{"formula": "HfSe₂S", "sg": "No. 11", "case": "(1 0 0) surface, Se-terminated, with Hf beneath, from the bulk band edges", "xc": "r²SCAN+rVV10", "ionization potential (IP) [eV]": 5.4}
{"formula": "CuGaSeS", "sg": "No. 9", "case": "(1 1 1̄) surface, Cu-terminated, with S and Cu beneath, from the bulk band edges", "xc": "HSE06", "ionization potential (IP) [eV]": 5.6}
{"formula": "ordered GeSe₀.₂₅S₀.₇₅", "sg": "No. 6", "case": "(1 0 3) surface, GeSeS-terminated, with Ge beneath, from the bulk band edges", "xc": "HSE06", "ionization potential (IP) [eV]": 5.0}
{"formula": "Ca₆ZrSe₈", "sg": "No. 225", "case": "(1 0 0) surface, Ca₂ZrSe₄-terminated, with Se beneath, from the bulk band edges", "xc": "r²SCAN+rVV10", "ionization potential (IP) [eV]": 5.4}
{"formula": "Ag₃Sn₂Ge₃P₆", "sg": "No. 217", "case": "(1 1 0) surface, terminated by 2 Ag, with Ge₂P₃ beneath, from the bulk band edges", "xc": "r²SCAN", "ionization potential (IP) [eV]": 4.7}
{"formula": "CH3NH3AsO2·H2O", "sg": "P21", "case": "(101) surface, ending in half a plane of H over 2 H, N (out of HN) and C, from the bulk band edges", "xc": "r²SCAN+rVV10", "ionization potential (IP) [eV]": 4.7}
{"formula": "CaAs₂O₆", "sg": "No. 162", "case": "(101̄0) surface, terminated by half a layer of CaO₂, with As beneath, from the bulk band edges", "xc": "HSE06", "ionization potential (IP) [eV]": 8.1}
{"formula": "Cu[B(OH)4]Cl", "sg": "P4/n", "case": "(102) surface, ending in half a plane of H over O (out of OH), half a plane of Cu2O2H2Cl2, H (out of OH), BO, O, half a plane of H and 2 H, from the bulk band edges", "xc": "r²SCAN", "ionization potential (IP) [eV]": 6.5}
{"formula": "RbBaTaS₄", "sg": "No. 62", "case": "(1 0 1) surface, terminated by 2 S, with Rb beneath, from the bulk band edges", "xc": "r²SCAN+rVV10", "ionization potential (IP) [eV]": 5.3}
{"formula": "TlHgAsS₃", "sg": "No. 64", "case": "(1 1 1) surface, S-terminated, with TlS beneath, from the bulk band edges", "xc": "HSE06", "ionization potential (IP) [eV]": 5.8}
{"formula": "Ag₂BeSiSe₄", "sg": "No. 82", "case": "(1 1 0) surface, terminated by half a layer of AgBe, with Se beneath, from the bulk band edges", "xc": "r²SCAN", "ionization potential (IP) [eV]": 5.8}
{"formula": "lithiowodginite (LiTa₃O₈)", "case": "(0 1 0) surface, terminated by 2 O, with 2 O and Ta beneath, from the bulk band edges", "xc": "r²SCAN", "ionization potential (IP) [eV]": 8.1}
{"formula": "BaCrF₅", "sg": "No. 19", "case": "(0 1 0) surface, F-terminated, with 2 F beneath, from the bulk band edges", "xc": "HSE06", "ionization potential (IP) [eV]": 8.1}
{"formula": "Ba₃As₄", "sg": "No. 43", "case": "(0 1 0) surface, BaAs-terminated, with BaAs₂ beneath, from the bulk band edges", "xc": "r²SCAN+rVV10", "ionization potential (IP) [eV]": 3.2}
{"formula": "B2 strontium monosulfide", "case": "(1 1 0) surface, SrS-terminated, with SrS beneath, from the bulk band edges", "xc": "HSE06", "ionization potential (IP) [eV]": 4.4}
{"formula": "Ag2InBS4", "sg": "I-4", "case": "(102) surface, ending in S over Ag2InBS2, from the bulk band edges", "xc": "r²SCAN", "ionization potential (IP) [eV]": 5.9}